Calculated properties

compound	case	theory	remark	energy change on adsorption of the intact molecule (negative if bound) [eV]
pristine W(110)	MoCl5 adsorbed on a full inhibitor layer of 1,3-dimethylimidazol-2-ylidene (bound by IMe → C5H7N2* + ½ H2; 3.4 per nm²), 1.48 nm² of surface per supercell	rev-vdW-DF2//r2SCAN+rVV10	not checked against measurements	-2.54
clean (100)-oriented TiN surface	tetrakis(dimethylamido)hafnium adsorbed on a full inhibitor layer of butylphosphonic acid (bound by BuPO3H2 → PC4H10O3* + ½ H2; 5.6 per nm²), 1.78 nm² of surface per supercell	r2SCAN+rVV10	not checked against measurements; its electronic state is in doubt	-0.56
amorphous SiO2 with 4.1 OH per nm²	MoO2Br2 adsorbed on a full inhibitor layer of (dimethylamino)trimethylsilane (bound by SiMe3(NMe2) + H* → SiC3H9* + C2H7N; 2.8 per nm²), 1.45 nm² cell	optB88-vdW//r2SCAN+rVV10	not checked against measurements; one patch of a glass that a learned potential made; the slab has a lower form	-0.59
pristine Ru(0001)	tricarbonyl(trimethylenemethane)ruthenium adsorbed on a full inhibitor layer of benzenethiol (bound by PhSH → C6H5* + S* + ½ H2; 1.9 per nm²), 1.57 nm² of surface per supercell	r2SCAN+rVV10	not checked against measurements; it binds more strongly between the inhibitors	-0.64
amorphous Si3N4 with 4.3 NH2 and 4.3 NH per 100 Å² of surface	Mo(CO)6 adsorbed on a full inhibitor layer of hexafluoroacetylacetone (enol) (bound by Hhfac + NH2* → C5HO2F6* + NH3; 1.7 per nm²), less one molecule per cell,, 1.16 nm² of surface per supercell	rev-vdW-DF2//r2SCAN+rVV10	not checked against measurements; one patch of a glass that a learned potential made; the slab has a lower form	-0.56
pristine Mo(110)	H2 adsorbed on a full inhibitor layer of (dimethylamino)trimethylsilane (bound by SiMe3(NMe2) → SiC5H14N* + ½ H2; 2.0 per nm²), 1.54 nm² of surface per supercell	RPBE//r2SCAN+rVV10	r2SCAN+rVV10 missed its lab check on layers' densities and losses	0.22
a-HfO2 with a surface OH coverage of 6.7 per nm²	bis(cyclopentadienyl)dimethylhafnium adsorbed on a full inhibitor layer of aniline (bound by aniline + OH* → C6H6N* + H2O; 4.2 per nm²), 1.19 nm² of surface per supercell	rev-vdW-DF2//r2SCAN+rVV10	not checked against measurements; one patch of a glass that a learned potential made	-0.58
pristine Cu(111)	(diisopropylamino)silane adsorbed on a full inhibitor layer of butanethiol (bound by BuSH → C4H9S* + ½ H2; 6.1 per nm²), 1.48 nm² of surface per supercell	r2SCAN+rVV10	not checked against measurements	-0.36
a-Al2O3 with a surface OH coverage of 7.2 per nm²	Mo(CO)6 adsorbed on a full inhibitor layer of bis(dimethylamino)dimethylsilane (bound by SiMe2(NMe2)2 + H* → SiC4H12N* + C2H7N; 1.8 per nm²), less one molecule per cell,, 1.11 nm² of surface per supercell	optB88-vdW//r2SCAN+rVV10	not checked against measurements; one patch of a glass that a learned potential made; the slab has a lower form	-0.93